Calculated properties

unfunctionalized AlN(10-10), ordered monolayer of the amine C4H11N (R-NH2 → RNH2*, R = butyl), molecular coverage 2.59 nm⁻², 2 per periodic cell by optB88-vdW on rev-vdW-DF2 geometries (remark: this kind of calculation missed its lab check; such changes were mostly too negative; protons moved, so the layer isn't quite the equation's product) -> work function change upon coating (vacuum level shift, no band bending) -1.10 eV
bare RuAl(110), ordered monolayer of the carboxylic acid C7H6O2 (R-COOH → RCOO* + ½ H2, R = phenyl), 3.99 molecules per nm², 2 per cell by BEEF-vdW on rev-vdW-DF2 geometries (remark: this kind of calculation missed its lab check; r2SCAN+rVV10's magnetism here may be an artefact; such changes were mostly too negative) -> WF shift vs. uncoated substrate -1.42 eV
clean rutile TiO2 (110) surface, ordered monolayer of the phosphonic acid C10H6F17O3P (R-PO(OH)2 → RPO3H* + H*, R = 1H,1H,2H,2H-perfluorodecyl, H* on a surface anion), molecular coverage 2.09 nm⁻², 2 per periodic cell by BEEF-vdW on rev-vdW-DF2 geometries (remark: this kind of calculation missed its lab check; sensitive to the slab's thickness; such changes were mostly too negative) -> work function change upon coating (vacuum level shift, no band bending) -0.01 eV
clean aluminum (111) surface, ordered monolayer of the carboxylic acid C9H18O2 (R-COOH → RCOO* + ½ H2, R = octyl), molecular coverage 4.15 nm⁻², 2 per periodic cell by rev-vdW-DF2 (remark: this kind of calculation missed its lab check; such changes were mostly too negative; a thicker slab binds a little more weakly) -> WF shift vs. uncoated substrate -1.65 eV
clean rutile SnO2 (110) surface, ordered monolayer of the phosphonic acid C12H24F3O3P (R-PO(OH)2 → RPO3H* + H*, R = 12,12,12-trifluorododecyl, H* on a surface anion), molecular coverage 2.33 nm⁻², 1 per periodic cell by r2SCAN+rVV10 on rev-vdW-DF2 geometries (remark: this kind of calculation missed its lab check; sensitive to the slab's thickness; such changes were mostly too negative; protons moved, so the layer isn't quite the equation's product) -> work function change upon coating (vacuum level shift, no band bending) -0.92 eV
clean α-Al2O3(1-102) surface, ordered monolayer of the phosphonic acid C12H27O3P (R-PO(OH)2 → RPO3H* + H*, R = dodecyl, H* on a surface anion), molecular coverage 2.74 nm⁻², 2 per periodic cell by r2SCAN+rVV10 on rev-vdW-DF2 geometries (remark: this kind of calculation missed its lab check; such changes were mostly too negative; protons moved, so the layer isn't quite the equation's product) -> work function change upon coating (vacuum level shift, no band bending) -0.16 eV